DFT results

HSE predicts that Gd₂AgPtAl₈Ge₄ (C2/m, monoclinic) has a net magnetic moment of 0.89 μB/atom.